- AlNiYb (P31m, #157), Sc_Yb, substituted fraction x = 1/9: DFT (PBEsol) ⟨d_NN⟩ (dopant site, 11-fold coordination) 2.917 Å, per-atom volume change ΔV/V_0 -1.159 %
- In2Pt3 (P6_3/mmc, #194), Y_Pt, substituted fraction x = 1/24: DFT (r2SCAN) ⟨d_NN⟩ (dopant site, 11-fold coordination) 3.054 Å, per-atom volume change ΔV/V_0 2.793 %